DFT results

* Ti2V3P5 (C2221): r²SCAN+rVV10 net magnetization 0.00 Bohr magnetons per atom
* MnAl4O8 (P21/c): HSE06 V/N 8.6 A^3/atom
* ScRe2Os2B3C2 (P63/mmc): r²SCAN V/N 10.5 A^3/atom
* Hg2Te (P3121): r²SCAN+rVV10 formation enthalpy -0.04 eV/atom